1. MoReSe3Te in P3m1, at 6 GPa: r²SCAN net spin moment 0.2 μB per atom
2. Mg4LaNi in P-62m: PBE net spin moment 0.0 μB per atom
3. beta-iron monoboride in Pnma: PBE net spin moment 0.6 μB per atom [observed: saturation moment per atom = 0.56 μB (FeB type, bulk magnetic measurements)]
4. BaMg2FeCu8 in P63/mmc: PBE net spin moment 0.0 μB per atom
5. Rb2Ni3SnF12 in R-3m: r²SCAN net spin moment 0.1 μB per atom
6. MoCo in R-3m: r²SCAN (remark: not the ground state) net spin moment 0.8 μB per atom
7. MnGeN2 in P3m1, +2% biaxial strain in the (0001) plane: HSEsol (remark: not the ground state) net spin moment 1.2 μB per atom
8. Cd2Fe2O5 in Cc: PBE+U net spin moment 0.0 μB per atom
9. MoSeO4 in P2/m, at 7.5 GPa: r²SCAN net spin moment 0.0 μB per atom
10. VOCl in Pmmn, -1.6% biaxial strain in the (001) plane: rev-vdW-DF2 net spin moment 0.7 μB per atom
11. RuRhCo2 in Cmmm: r2SCAN+rVV10 net spin moment 1.6 μB per atom
12. Cr3SnO8 in C2/m: RPBE net spin moment 0.5 μB per atom